Computed values

Calculations on BaMg11Al [C2/m] with r²SCAN yield a magnetic moment of 0.0 μB/atom.